First-principles data

formula; space group; system; method; log10 Na self-diffusivity (or upper limit) in MD simulations with a DFT-corrected force field at T = 600 K and 2% Na-site vacancy concentration [cm²/s]; log Na-ion conductivity (or upper bound) at 600 K with 2% Na vacancies [log₁₀ of S/cm]; Na diffusion activation energy Ea (2% of Na sites vacant, MD with a DFT-corrected MLIP) [eV]
Na22Sb7S31; P1; element: Na, temperature: 600, vacancies: 2; PET-OMat corrected by r²SCAN, by classical dynamics; -4.96; 0.04; 0.12